Calculated properties

According to DFT (r2SCAN), Mn diffusion along the Σ11 (113)[1-10] symmetric tilt grain boundary in fcc Cu (remark: this method missed its lab check) has an energy of the segregated solute minus that at its most stable site in bulk Cu of -0.12 eV.